Q: What does rev-vdW-DF2 give for the reaction AlH(CH3)2* → Al(CH3)2* + H* on Al-terminated γ-TiAl(110) precovered with 17.5 F per nm² (1.37 nm² surface supercell) (remark: this method puts whole depositions too far uphill; the surface itself rearranges; an adsorbed state may be short-lived; it may split as it lands; the layer has a lower arrangement that the search missed; the search may have missed a lower arrangement of the layer; may include a further rebuilding of the surface)?
A: The reaction energy (each species adsorbed separately) is -0.83 eV.

Task: estimate the HSE06-D3(BJ)//r2SCAN+rVV10 with a ωB97M-V cluster correction result for the etch step (*O)3Si(OH) + HF(g) + NH3(g) → (*O)2SiF(OH) + *OH + NH3(g) (HF breaking the Si-O back bond, with NH3 as the proton's relay) on TMS-functionalized amorphous SiO2 with 2.1 O-TMS groups/nm² and 2.1 OH groups/nm² (at the silicon atom originally bound to oxygen at 1.60, 1.61, 1.62 and 1.65 Å, with the 1.61 Å bond being cleaved, 1.45 nm² slab model) (remark: not checked against measurements; one patch of a glass that a learned potential made; one site of one small amorphous model).
Answer: reaction energy (from the separated reactants to the separated products) 0.79 eV and reaction energy (from the separated reactants to the adsorbed products, before desorption) 0.24 eV

Q: What does RPBE//rev-vdW-DF2 give for HCOOH* dissociation to CHOH* and O* on the Ir(211) surface with 1.6 preadsorbed EtCp ligands per nm² (1.82 nm² surface supercell) (remark: not checked against measurements)?
A: The reaction energy (each species adsorbed separately) is -0.77 eV.

Q: What does RPBE//rev-vdW-DF2 give for the dissociation of adsorbed Al(CH3)3Cl into adsorbed Al(CH3)3 and Cl on Ni(111) (remark: this method puts whole depositions too far uphill; a bond is so stretched that an adsorbate may be little more than its pieces)?
A: The reaction energy (each species adsorbed separately) is -0.18 eV.

Task: estimate the rev-vdW-DF2 result for the reaction CH3N(CH2)CH2* → CH2N(CH2)CH2* + H* on Pt(111) (remark: not checked against measurements).
Answer: reaction energy (each species adsorbed separately) -0.32 eV

Task: estimate the RPBE//rev-vdW-DF2 result for N atom transfer from adsorbed CH2N(CH2)CH2CH2N to the Al-terminated Ni2Al3(10-11) surface, leaving CH2CH2N(CH2)CH2* (remark: not checked against measurements).
Answer: reaction energy (each species adsorbed separately) -0.81 eV

Task: estimate the rev-vdW-DF2//r2SCAN+rVV10 result for the etch step *TaF2 + *F → TaF3(g) (the Ta is an adatom, and takes F from the terrace) on Ta(110) at a terrace loading of 7.3 F/nm² (surface unit cell of 1.23 nm²) (remark: not checked against measurements).
Answer: reaction energy (to the adsorbed products, before desorption) 0.72 eV and reaction energy (to the adsorbed product in its lowest form found) 0.49 eV

Task: estimate the r2SCAN+rVV10//rev-vdW-DF2 result for the reaction HfCp(NH)* → Hf(Cp)* + NH* on Hf/N-terminated HfN(100) (remark: this method puts whole depositions too far uphill).
Answer: reaction energy (each species adsorbed separately) 1.97 eV

Q: What does RPBE//r2SCAN+rVV10 give for the etch step (*Si)2SiCl2 + Cl(g) → (*Si)SiCl3 + *Si• (Cl• breaking the Si-Si back bond; once the site has reacted with 1 Cl2) on Si0.5Ge0.5(100) 2×1 with a single Cl bonded to each dimer atom (site Si initially bonded to Cl (2.04 Å), Cl (2.06 Å), Si (2.33 Å) and Si (2.34 Å), 1.22 nm² cell) (remark: not checked against measurements; includes the strain of a crowded layer; its electronic state is in doubt; one random arrangement of the alloy; without the halogen atom's spin-orbit coupling)?
A: The reaction energy (from the separated reactants to the product, at the best site found) is -1.69 eV.

Q: What does HSE06-D3(BJ)//r2SCAN+rVV10 give for the reaction O-H* + TiCp(NMe2)3 → O-Ti(NMe2)3* + CpH (first ligand exchange) on hydroxylated anatase-phase TiO2 (001), terminal OH site density 4.7 per nm² (surface cell area 1.28 nm²) (remark: not checked against measurements)?
A: The reaction energy (from the separated reactants to the separated products) is -0.84 eV and the reaction energy (from the separated reactants to the separated products, at the best site found) is -1.19 eV.

Task: estimate the rev-vdW-DF2 on r2SCAN+rVV10 geometries result for the reaction Ge-Se + HCl → Ge-Cl + H-Se of one molecule with one Ge-Se bond in GeSe in the amorphous state (search over bonds of this kind, lowest result) (remark: the same calculation in r2SCAN+rVV10 missed its lab check on reaction energies; a learned potential made the glass).
Answer: reaction energy (from the free gas and the empty glass, negative if favourable) -0.05 eV

Q: What does optB88-vdW//rev-vdW-DF2 give for Si3H8* dissociating into SiH3SiH2SiH2* and H* on Ru/Si-terminated RuSi (CsCl type) (110) precovered with 6.2 CO per square nanometre (0.97 nm² surface supercell) (remark: not checked against measurements; it may split as it lands)?
A: The reaction energy (each species adsorbed separately) is -0.39 eV.